DFT results

iron(III) hydroxide (R-3, No. 148) by r2SCAN+rVV10 -> formation energy -1.30 eV per atom [experimental value: Fe(OH)3 (phase not stated): formation enthalpy = -823 kJ/mol (298 K)]
Cd3 In2 O12 Si3 (Ia-3d, No. 230) by HSE -> formation energy -2.06 eV per atom
rubidium manganese chloride Rb3Mn2Cl7 (I4/mmm, No. 139) by r2SCAN+U -> formation energy -1.98 eV per atom
Zn2(OH)4·5H2O (P1) by r2SCAN+rVV10 -> formation energy -1.13 eV per atom
Mn2GaAl intermetallic (P4/mmm, No. 123) by r²SCAN -> formation energy -0.28 eV per atom
KYSn intermetallic (Pnma, No. 62), NM calculation by GGA-PBE -> formation energy -0.35 eV per atom
barium manganese nickel arsenide BaMn2Ni2As3 (Cmc21, No. 36) by r²SCAN -> formation energy -0.59 eV per atom
cesium bismuth bromide CsBi2Br7 (P42/m, No. 84) by HSEsol -> formation energy -0.94 eV per atom
magnesium manganese oxide Mg7Mn2O9 (P-31m, No. 162) by r2SCAN+U -> formation energy -2.79 eV per atom
EuAl2H8 (I4/m) by r²SCAN -> formation energy -0.20 eV per atom
manganese tantalate (C2/m, No. 12) by GGA-PBE -> formation energy -2.49 eV per atom
NaMn2AsTe (I41md) by r2SCAN+rVV10 -> formation energy -0.63 eV per atom
niobium vanadium boride NbVB8 (Pmmm, No. 47) by GGA-PBE -> formation energy -0.18 eV per atom
Cs2NpF6 (P-3m1) by r²SCAN -> formation energy -3.62 eV per atom
PbHgF4 (P21/m) by LDA -> formation energy -2.04 eV per atom
cesium gallium selenide CsGaSe2 (I-4m2, No. 119) by HSEsol -> formation energy -1.03 eV per atom
calcium magnesium fluoride CaMg2F6 (P-31m, No. 162) by r²SCAN -> formation energy -3.95 eV per atom
α-germanium monotelluride (R3m, No. 160) by GGA-PBEsol -> formation energy -0.10 eV per atom [experimental value: formation enthalpy = -7.8 kcal/mol (298 K)]
lithium germanide Li4Ge (P213, No. 198) by r²SCAN -> formation energy -0.34 eV per atom
SrGa2Te4 (I422) by r2SCAN+rVV10 -> formation energy -0.86 eV per atom
Os4Be2Si3 (I4/mmm) by r²SCAN -> formation energy -0.29 eV per atom
F2 Na1 O6 Tl3 V2 (P-3m1, No. 164) by r2SCAN+rVV10 -> formation energy -2.18 eV per atom
potassium thallium molybdenum fluoride KTl2MoF6 (Fm-3m, No. 225) by r2SCAN+U -> formation energy -2.52 eV per atom
Mn(PO4)F (P-1) by r2SCAN+U -> formation energy -2.24 eV per atom
strontium manganese chromium oxide Sr2MnCrO6 (P-1, No. 2) by r²SCAN -> formation energy -2.63 eV per atom
vanadium tetrasulfide (Cccm, No. 66) by r²SCAN -> formation energy -0.64 eV per atom
rubidium gold germanide RbAu4Ge4 (I4/m, No. 87) by r²SCAN -> formation energy -0.02 eV per atom
strontium ruthenium rhodium arsenide SrRu3Rh3As4 (P-6m2, No. 187) by GGA-PBE -> formation energy -0.44 eV per atom
Sc2Pt3In intermetallic (P-3m1, No. 164) by r²SCAN -> formation energy -1.13 eV per atom
3R-niobium disulphide (R3m, No. 160) by r2SCAN+D4 -> formation energy -1.23 eV per atom [experimental value: NbS2 (phase not stated): formation enthalpy = -356 kJ/mol (298.15 K)]
yttrium molybdenum oxide Y2MoO6 (C2/m, No. 12) by r²SCAN -> formation energy -3.13 eV per atom
palladium pyrophosphate (P-31m, No. 162) by r²SCAN -> formation energy -1.53 eV per atom